Simulation summary

formula  space group  theory  result
LuTlSe2  P63/mmc  vdW-DF-cx  ρ_calc 8.25 g cm⁻³; ΔE vs. competing phases -69 meV/atom
Th2Si  I4/mcm  r2SCAN  ρ_calc 9.99 g cm⁻³; cohesive energy 6.07 eV per atom; density of states at the Fermi level 0.583 per eV per atom